Computed values

GeN$_{8}$PbSi$_{4}$ in Pm was studied in r2SCAN+rVV10 (remark: doubtful: it includes the strain energy of another functional's geometry), where its mixing energy relative to GeSi$_{2}$N$_{4}$ and PbSi$_{2}$N$_{4}$ in the Pm structure equals 44.31 meV atom⁻¹.